Calculated properties

At the r²SCAN level, La3Ga2Sn3 intermetallic (No. 63) shows a calculated band gap with spin-orbit coupling of 0.00 eV.

In the lab, Pd1.5Te2 (alloy) shows a band gap of 0 eV (a metal, no gap). At the HSE06 level, Pd3Te4 (R-3m) shows a calculated band gap with spin-orbit coupling of 0.00 eV.

According to r²SCAN, Fr5IrO6 (francium iridium oxide) (No. 12) has a calculated band gap with spin-orbit coupling of 0.00 eV.

According to HSE06, AgCoTe2 (silver cobalt telluride) (No. 166) has a calculated band gap with spin-orbit coupling of 0.00 eV.

According to r²SCAN, Mo2Rh2Pt (C2/c) has a calculated band gap with spin-orbit coupling of 0.00 eV.

At the r2SCAN+U level, Sr10Cu5W4MoO30 (I4/m) shows a calculated band gap with spin-orbit coupling of 1.82 eV.

According to r2SCAN+rVV10, SrRhBi2 intermetallic (No. 63) has a calculated band gap with spin-orbit coupling of 0.00 eV.

At the r2SCAN+rVV10 level, Cu6TaVTe8 (copper tantalum vanadium telluride) (No. 115) shows a calculated band gap with spin-orbit coupling of 0.74 eV.

According to r²SCAN, CrSnS2 (chromium tin sulfide) (No. 12) has a calculated band gap with spin-orbit coupling of 0.00 eV.

According to r²SCAN, Zr3TiSb2 (zirconium titanium antimonide) (No. 71) has a calculated band gap with spin-orbit coupling of 0.00 eV.

At the HSE06 level, As1 In3 Na4 S8 (No. 166) shows a calculated band gap with spin-orbit coupling of 2.17 eV.

According to HSE06, Y2CuTe4 (yttrium copper telluride) (No. 227) has a calculated band gap with spin-orbit coupling of 0.00 eV.

At the HSE06 level, Ge1 Sb2 Se1 Y4 (No. 10) shows a calculated band gap with spin-orbit coupling of 0.00 eV.

At the r2SCAN+rVV10 level, As1 La4 S1 Sb2 (No. 10) shows a calculated band gap with spin-orbit coupling of 0.00 eV.

According to r²SCAN, Mg3Bi intermetallic (No. 139) has a calculated band gap with spin-orbit coupling of 0.00 eV.

According to r²SCAN, InGa6Sn intermetallic (No. 38) has a calculated band gap with spin-orbit coupling of 0.00 eV.

According to r²SCAN, CoNiSn6 intermetallic (No. 12) has a calculated band gap with spin-orbit coupling of 0.00 eV.

At the r²SCAN level, VNiPt4 intermetallic (No. 65) shows a calculated band gap with spin-orbit coupling of 0.00 eV.

According to r2SCAN+rVV10, ZrPoS (P3m1) has a calculated band gap with spin-orbit coupling of 0.00 eV.

At the r²SCAN level, Mg2Pt6B (magnesium platinum boride) (No. 123) shows a calculated band gap with spin-orbit coupling of 0.00 eV.

At the r²SCAN level, B1 Sc6 Te5 (No. 12) shows a calculated band gap with spin-orbit coupling of 0.00 eV.

In experiments on SrPt2Sb2 (phase not stated), the band gap is 0 eV (a metal, no gap). According to HSE06, SrPt2Sb2 (strontium platinum antimonide) (No. 12) has a calculated band gap with spin-orbit coupling of 0.00 eV.

At the r²SCAN level, SrMgIrZn2 intermetallic (No. 123) shows a calculated band gap with spin-orbit coupling of 0.00 eV.

At the HSE06 level, TaNbSe3 (tantalum niobium selenide) (No. 11) shows a calculated band gap with spin-orbit coupling of 0.00 eV.

At the HSE06 level, Cu2SnO3 (copper tin oxide) (No. 44) shows a calculated band gap with spin-orbit coupling of 0.00 eV.

According to r²SCAN, C2 Ge1 Sb1 Zr4 (No. 187) has a calculated band gap with spin-orbit coupling of 0.00 eV.

At the r2SCAN+rVV10 level, Ca2SnS (calcium tin sulfide) (No. 166) shows a calculated band gap with spin-orbit coupling of 0.00 eV.

According to r²SCAN, Ta2Co3Rh3 intermetallic (No. 47) has a calculated band gap with spin-orbit coupling of 0.00 eV.

At the r2SCAN+rVV10 level, La4 N1 Sb2 (No. 139) shows a calculated band gap with spin-orbit coupling of 0.00 eV.

At the r²SCAN level, Ba3Pt7Au2 intermetallic (No. 166) shows a calculated band gap with spin-orbit coupling of 0.00 eV.

At the r2SCAN+rVV10 level, Ba2CuAuAs2 (P-6m2) shows a calculated band gap with spin-orbit coupling of 0.00 eV.

According to r²SCAN, La2Pd4AuP3 (lanthanum palladium gold phosphide) (No. 115) has a calculated band gap with spin-orbit coupling of 0.00 eV.